DFT results

O at the Σ5 (001) twist grain boundary in fcc Ir (one solute atom per 0.74 nm²) was studied in RPBE (remark: the same calculation in r2SCAN missed its lab check), where its segregation energy at the most stable site, relative to a substitutional site in bulk Ir (negative = favorable segregation) equals -1.33 eV.
Within r2SCAN, F at the Ir(111)/TiN(111) coincidence interface with N-terminated TiN (one solute atom per 1.02 nm², with TiN strained 0.8% and 0.8% to fit a 16:13 surface-cell match at 13.9° rotation) (remark: not checked against measurements; an idealized interface, with no sites tried inside the TiN) is found to have a segregation energy at the most stable site, relative to a substitutional site in bulk Ir (negative = favorable segregation) of -3.37 eV.